Computed values

When a metal with a share of the trapped electrons at an O vacancy (charge 0) in a-In–Ga–Zn–O with cation ratio In:Ga:Zn = 1:4:1 is calculated with HSE06 ΔSCF on r2SCAN geometries (remark: not checked against measurements; a learned potential made the glass; some sites include a lasting rearrangement of the glass), the Zn 2p core-level shift (CLS) averaged over 4 Zn sites and referenced to the mean Zn binding energy in the defect-free film is 0.14 eV, the Zn 2p binding energy minus its mean value in the defect-free film (minimum over 4 Zn sites) is -0.43 eV, the Zn 2p core-level binding energy shift relative to the Zn average in the defect-free film (maximum over 4 sites where the atom is Zn) is 0.49 eV and the Zn 2p XPS BE shift variability between sites where the probed atom is Zn (1 SD, n = 4) is 0.44 eV.
When Cu_{i}-N_{O} in corundum (alumina) (charge +1, spin 1/2, about C1 symmetry, nucleus: O with 4 Al at 1.91 to 2.08 Å and 1 Cu at 1.96 Å, 1.96 Å from the atom with the most spin) is calculated with HSE, the integrated p spin density inside the atomic PAW sphere is 0.046 electrons.
We ran r2SCAN+rVV10 on antipolar orthorhombic (Pbca) HfO2 doped with 6.25 cat.% Mg, charge-compensated by oxygen vacancies on 3.12% of the O sites (Hf30Mg2O62 SQS supercell, one configuration, matched to the polar phase's (111) plane at 0% biaxial strain, own lowest-energy orientation) and found that its effective coordination number (ECN) of Mg is 5.3, its mean bond length at Mg sites is 2.104 Å, its effective coordination number (ECN) of Hf is 6.6, its mean bond length at Hf sites is 2.128 Å, its effective coordination number (ECN) of O is 3.4 and its mean bond length at O sites is 2.126 Å.
When the reaction N-Si(SiCl3)Cl2* + NH2 → N-Si(SiCl3)Cl(NH2)* + Cl (ligand's substitution by a radical; following N-H* + Si2Cl6 → N-Si(SiCl3)Cl2* + HCl; the grafted Si is bonded to one NH of the surface; SiCl3 = trichlorosilyl) on β-Si3N4(0001) functionalized with 6.0 NH2 and 6.0 NH per square nanometer (1.50 nm² surface cell) is calculated with rev-vdW-DF2//r2SCAN+rVV10 (remark: not checked against measurements), the energy of the separated products relative to the separated reactants is 0.00 eV.
We ran r²SCAN on Cr at the Σ3 (110) twist grain boundary in bcc Mo (substituting on the most compressed Mo site, one solute atom per 0.84 nm²) (remark: this method missed its lab check) and found that its solute segregation energy, referenced to a substitutional site in bulk Mo (negative values favour segregation) is -0.02 eV.
We ran r2SCAN+rVV10 on the Mo(110)/wz-Al0.67Sc0.33N(0001)/Mo(110) heterostructure under short-circuit conditions (8 cation planes thick, ordered alloy with zigzag chains of the rarer cation, bcc Mo strained to fit the film, abrupt single-domain model, with W in place of the metal of the electrode's first plane at its top interface, polarized toward the top interface, planes counted from the interface that the polarization points away from) (remark: not checked against measurements) and found that its mean QTAIM charge of the cations in cation plane 7 is 2.22 e and its mean QTAIM charge of the cations in cation plane 8 is 2.09 e.
When Al(CH3)2Cl2* → Al(CH3)Cl2* + CH3* on Al-terminated NiAl(100) is calculated with rev-vdW-DF2 (remark: this method missed its lab check; the barrier may be too low, as DFT didn't follow the whole path), the activation energy (Ea) relative to the adsorbed reactant state is 0.09 eV.
When the point defect Nb_{Ga} in cubic gallium phosphide (in the q = +2 charge state) is calculated with r²SCAN, the q_Bader(P) averaged over 4 atoms 2.4 Å from the defect center is -0.91 e and the q_Bader(Ga) averaged over 12 atoms 3.9 Å from the defect center is 0.80 e.
When ZnO (zinc oxide) in P63mc (wurtzite, [2-1-10] tension at a fixed hydrostatic pressure of 4 GPa, other stress components relaxed, stress and strain relative to the hydrostatic state) is calculated with r²SCAN, the smallest Christoffel matrix eigenvalue ρv² over all directions at 15% tensile strain is 9.0 GPa.
We ran r2SCAN-D4//ωB97X-D3(BJ) on an intermediate of the gas-phase ligand exchange PtH(MeCp)(CH3)2 + AlH3 → PtH2(MeCp)(CH3) + AlH2(CH3) (in the singlet state, with the new bonds and those yet to be cleaved) (remark: not checked against measurements) and found that its enthalpy change from the free reactants at 298 K is -54.4 kJ mol⁻¹.
When intact adsorbed HfCl4 on (101)-oriented α-cristobalite SiO2 with 4.9 × 10¹⁴ surface NH2 groups/cm² (θ = 0.61 nm⁻²) is calculated with r2SCAN on r2SCAN+rVV10 geometries (remark: one of several forms of this termination; the surface is metastable, as it has a lower form), the E_vac(with adsorbate) − E_vac(without adsorbate) is 1.17 eV.
We ran G0W0@ωB97X-D3(BJ)//ωB97X-D3(BJ) on gaseous TiI4 (name: titanium tetraiodide) (remark: not checked against measurements) and found that its binding energy of occupied level 7 counted down from the HOMO, degenerate levels counted once is 21.5 eV.